Simulation summary

Within transition-state theory on rev-vdW-DF2//r²SCAN+rVV10 (no better than guessing on published processes), the initial uptake of (cyclopentadienyl)tris(dimethylamido)hafnium with no inhibitor on bare cubic TaN(100), distorted versus amorphous SiO2 with 4.1 OH per nm² (10 Pa precursor partial pressure) (remark: this method missed its lab check on sticking probabilities; first steps on ideal surfaces, not a film's selectivity; one patch of a glass that a learned potential made; the slab has a lower form; this approach missed its lab check on selectivity; uptake on TaN(100) may be too high) is found to have a log₁₀ of the uptake selectivity ratio, TaN(100) over SiO₂, at 150 °C of 0.0, a log₁₀ of the uptake selectivity ratio, TaN(100) over SiO₂, at 250 °C of 0.0 and a log₁₀ of the uptake selectivity ratio, TaN(100) over SiO₂, at 350 °C of 0.0.
The reaction Cu(hfac)2 → Cu(hfac)* + hfac* (Cu(hfac)2 = bis(hexafluoroacetylacetonato)copper) at a full inhibitor layer of aniline (bound by aniline → C6H6N* + ½ H2; 5.4 per nm²), less one molecule per cell, on Cu (111), bare (slab cell with a surface area of 1.48 nm²) was studied in r²SCAN+rVV10 (remark: not checked against measurements; a lower path may exist; crowded by its periodic images; from a constrained structure, not a true saddle; other bonds change too), where its activation energy from the adsorbed state equals 5.26 eV.
Within transition-state theory on r²SCAN+rVV10, MoO2Cl2 adsorbed on a full inhibitor layer of phenol (bound by phenol + OH* → C6H5O* + H2O; 4.1 per nm²), less one molecule per cell, on amorphous SiO₂ with 4.1 OH per 100 Å² of surface (in-plane cell area 1.45 nm², pressure of the gas 10 Pa) (remark: not checked against measurements; one patch of a glass that a learned potential made; the slab has a lower form; with estimated vibrations) is found to have a log10 of the equilibrium fractional coverage by the intact molecule at 400 °C, ignoring reactions of -9.0.
Tetrakis(dimethylamido)hafnium adsorbed on a full inhibitor layer of aniline (bound by aniline → C6H6N* + ½ H2; 3.4 per nm²), less one molecule per cell, on bare WC(0001), W-terminated (slab cell with a surface area of 0.88 nm²) was studied in r²SCAN+rVV10 (remark: crowded by its periodic images; the layer has a lower form), where its d_min(H_molecule–W_surface) equals 2.23 angstrom, its Hf height of the precursor above the pristine layer's top heavy atom equals 2.0 angstrom and its Q_Bader(adsorbate) equals -0.01 e.
Within transition-state theory on optB88-vdW//r²SCAN+rVV10, the reaction HfCl4 → HfCl3* + Cl* at a full inhibitor layer of ethanol (bound by EtOH → C2H5O* + ½ H2; 7.8 per nm²) on bare cubic TaN(100), distorted (in-plane cell area 1.54 nm², pressure of the gas 10 Pa) (remark: not checked against measurements; from a constrained structure, not a true saddle; its electronic state is in doubt; the final products' energy is unknown; the ideal slab's distortion is peculiar to this cell; with estimated vibrations) is found to have a common logarithm of the net per-site reaction rate in s⁻¹ at 150 °C, competition from other reactions ignored of -40.4, a common logarithm of the net per-site reaction rate in s⁻¹ at 250 °C, competition from other reactions ignored of -32.9 and a common logarithm of the net per-site reaction rate in s⁻¹ at 350 °C, competition from other reactions ignored of -27.7.
Within r²SCAN+rVV10, the reaction MoO2(acac)* + H2 → MoHO(OH)(acac)* on amorphous TiO2 with 4.1 OH per nm², carrying the product of O-H* + MoO2(acac)2 → O-MoO2(acac)* + Hacac (1.46 nm² cell) (remark: one patch of a glass that a learned potential made; the precursor's own reaction is doubtful) is found to have a dTS(H–O) of the bond formed in the reaction of 1.23 angstrom, a dTS(Mo–H) of the bond formed in the reaction of 1.91 angstrom, an interatomic H–H distance at the TS for a bond that breaks of 1.01 angstrom and a lower bound on the saddle-point imaginary frequency of 1397 cm^-1.
Within transition-state theory on optB88-vdW//r²SCAN+rVV10, tricarbonyl(1,3-cyclohexadiene)ruthenium adsorbed on a full inhibitor layer of aniline (bound by aniline → C6H6N* + ½ H2; 4.5 per nm²), less one molecule per cell, on bare TiN(100) (1.78 nm² cell, gas at 10 Pa) (remark: not checked against measurements; with estimated vibrations) is found to have a log10 of the equilibrium fractional coverage by the intact molecule at 250 °C, ignoring reactions of -7.7.
The reaction Ru(tmm)(CO)3 → Ru(tmm)(CO)2* + CO* (Ru(tmm)(CO)3 = tricarbonyl(trimethylenemethane)ruthenium) at a full inhibitor layer of butanal (bound by butanal → C4H7O* + ½ H2; 6.1 per nm²) on Co (0001), bare (slab cell with a surface area of 1.47 nm²) was studied in optB88-vdW//r²SCAN+rVV10 (remark: not checked against measurements; from a constrained structure, not a true saddle; the inhibitors move aside, over an unknown barrier), where its transition-state level, with the zero of energy at the separated reactants equals 5.74 eV, its activation energy from the adsorbed state equals 6.24 eV and its increase in TS energy caused by the inhibitor, relative to the uninhibited surface, each at its best site equals 7.97 eV.